Q: What does DFT (r2SCAN) give for Hf₁₂Al₃Sn (P4/mmm)?
A: The states at the Fermi level is 0.72 per eV per atom.

Q: What does DFT (r2SCAN) give for Sr3IrIn (Pmmn)?
A: The electrons per atom (filled shells, Ir 5d) is 8.8, the band centre from the Fermi level (filled shells, Ir 5d) is -1.85 eV, the electrons per atom (filled shells, In 5s) is 1.6, the band centre from the Fermi level (filled shells, In 5s) is -5.33 eV, the electrons per atom (filled shells, In 5p) is 2.8 and the band centre from the Fermi level (filled shells, In 5p) is -1.52 eV.

Task: estimate the DFT (r2SCAN) result for TiVIr₂ (Cmcm) (remark: metallic, and in good metals electrons carry most of the heat).
Answer: bulk over shear modulus 2.20, longitudinal sound speed 5.39 km/s, transverse sound speed 2.87 km/s, mean sound speed 3.20 km/s, Debye temperature 393 K and minimum lattice thermal conductivity 1.0 W/(m K)

Q: What does r2SCAN+rVV10 give for K₂NbBrCl₆ (P1)?
A: The hole mass (at 4° from [10−1]) is 5.8 m_e and the hole mass (at 21° from [101]) is 33 m_e.

Task: estimate the DFT (r2SCAN) result for Ag₆Zn₃Ga₂ (P1̄).
Answer: formation energy 0.00 eV/atom

Task: estimate the DFT (r2SCAN) result for Ho3CuSiS7 (P63).
Answer: bulk over shear modulus 1.96, longitudinal sound speed 4.72 km/s, transverse sound speed 2.60 km/s, mean sound speed 2.90 km/s, Debye temperature 319 K and minimum lattice thermal conductivity 0.76 W/(m K)

Task: estimate the DFT (r2SCAN) result for Ba₃Ir₂O₇ (I4/mmm).
Answer: absorption of a small sphere in water (400 to 700 nm) 8.0 μm²/μm³ and absorption of a small sphere in water (700 to 1350 nm) 15 μm²/μm³

Task: estimate the DFT (r2SCAN) result for Mg₂RuIr₅B₂ (P4/mbm).
Answer: nearest neighbours (Ir–B) 2.14 Å, nearest neighbours (Ru–Ir) 2.65 Å and nearest neighbours (Mg–B) 2.70 Å